Calculated properties

## bare Mo(110), reaction Hf(NMe2)4 → Hf(NMe2)3* + NMe2* (dissociative adsorption), 1.12 nm² cell
rev-vdW-DF2//r2SCAN+rVV10 results
remark: r2SCAN+rVV10 missed its lab check on barriers; a higher saddle may lie on the way; the saddle covers only a later part of the step
E$_a$ (relative to the adsorbed state): 0.50 eV
E$_{TS}$ − E(separated reactants): -2.74 eV
reverse barrier height E$_b$,rev: 0.63 eV